Calculated properties

substitutional Cl at the S site in a freestanding 2H-MoS2 monolayer under a tensile biaxial strain of 4%
functional: rev-vdW-DF2
remark: depends on the cell's size; a carrier spreads over the cell; not checked against measurements
charge-neutral formation energy with respect to Cl2 gas and α-sulfur: 0.77 eV